{"compound": "exit-channel complex of the gas-phase AlH(CH3)2 + BBr3 → AlH(CH3)Br + BBr2CH3 ligand exchange", "system": "singlet", "method": "ωB97M-V//ωB97X-D3(BJ)", "remark": "not checked against measurements", "ΔH(298 K) relative to separated reactants [kJ/mol]": -232.6}
{"compound": "reactant complex of the gas-phase abstraction Rh(cod)Cp + F → Rh(cyclo[CH2CH2CHCHCH2CHCHCH])Cp + HF", "system": "doublet; cod: 1,5-cyclooctadiene", "method": "PBE0-D3(BJ)//ωB97X-D3(BJ)", "remark": "not checked against measurements", "ΔH(298 K) relative to separated reactants [kJ/mol]": -188.7}
{"compound": "product complex of the gas-phase abstraction Rh(EtCp)(CO)2 + O → Rh(cyclo[C(CHCH3)CHCHCHCH])(CO)2 + OH", "system": "triplet", "method": "PW6B95-D3(BJ)//ωB97X-D3(BJ)", "remark": "not checked against measurements", "ΔH(298 K) relative to separated reactants [kJ/mol]": -136.9}
{"compound": "product complex of the gas-phase protolysis Ni(CH2CHCH2)Cp + (CH3)3CNH2 → Ni((CH3)3CNH)Cp + CH3CHCH2", "system": "singlet", "method": "r2SCAN-D4//ωB97X-D3(BJ)", "remark": "not checked against measurements", "ΔH(298 K) relative to separated reactants [kJ/mol]": 23.8}